| compound | space group | system | functional | remark | result |
|---|---|---|---|---|---|
| β-Si₃N₄ | - | substitutional In on the Si site (In_Si), charge state -1, free-carrier scattering neglected, defect concentration 1 × 10²⁰ cm⁻³, directionally averaged | PBEsol (partly with r²SCAN force constants) + T-matrix and Boltzmann transport | the same calculation in r2SCAN missed its lab check on dopants that give free carriers; the defect's scattering is probably a little low; may not be converged in the phonon mesh; this method makes the pure crystal's conductivity far too high | increase in thermal resistivity at 300 K 13 m K/kW |
| AlN(0001), with NH2 on three in four of the top Al atoms and NH3 on the rest | - | band of the scissor of NH2 bonded to Al (the higher in wavenumber of 2 such; 2 modes per cell), 1.0 nm² cell | r²SCAN+rVV10 | not checked against measurements; the slab has an unscreened polarization field | IR intensity per cell with the field normal to the surface 0.0 km/mol |
| CH₃C(CH₂)CH₃/Cu(111) adsorption system | - | - | r²SCAN+rVV10//rev-vdW-DF2 | the same calculation in rev-vdW-DF2 missed its lab check | ΔE_ads (negative for stable adsorption) -0.72 eV; E_f (vs. CH₄(g), H₂(g)) 2.98 eV |
| gas-phase dissociative electron attachment e⁻ + GeMe(NMe2) → GeMe + NMe2⁻ | - | - | PBE0-D3(BJ)//ωB97X-D3(BJ) | not checked against measurements | 0 K thermochemical threshold energy 2.78 eV |
| SiCl₃OH* on Si-terminated t-MoSi₂(112) | - | - | rev-vdW-DF2 | - | intra-adsorbate O–H bond length 0.99 angstrom; intra-adsorbate O–Si bond length 1.62 angstrom; longest Si-Cl bond length in the adsorbate 2.06 angstrom |
| loss of one H atom from adsorbed CH₃O to the Pt(111) surface, leaving HCHO* and H* | - | - | harmonic transition-state theory on r²SCAN+rVV10//rev-vdW-DF2 | the same calculation in rev-vdW-DF2 missed its lab check on barriers | log10 k_fwd (s⁻¹) at 200 °C 10.7; log10 k_fwd (s⁻¹) at 300 °C 11.0; log10 k_fwd (s⁻¹) at 400 °C 11.3; log₁₀(k_−1/s⁻¹), reverse step, per site with θ = 1 for each reacting adsorbate, T = 300 °C 6.4 |
| orthorhombic ScPdZn | Cmcm, no. 63 | DFT-r2SCAN optimised structure, a0 < c0 < b0 | PBEsol | - | product of bulk resistivity and electron mean free path for current along a, with constant mean free path 10.3 ×10⁻¹⁶ Ω m²; resistivity–mean free path product for transport along b, constant-λ approximation 13.7 ×10⁻¹⁶ Ω m²; c-axis ρ₀λ figure of merit in the constant-mean-free-path approximation 13.9 ×10⁻¹⁶ Ω m²; resistivity × mean free path (constant MFP, based on direction-averaged conductivity) 12.4 ×10⁻¹⁶ Ω m² |
| rutile TiO₂ with 1 Ti replaced by Al and 1 by Ta in a supercell of 8 formula units | - | most stable candidate in the search, (101) layer of P1 symmetry locked in plane to the RuO₂ lattice | DD-PBE0 on r²SCAN+rVV10 geometries | not checked against measurements; for one orientation of the dopants | calculated energy band gap 3.38 eV |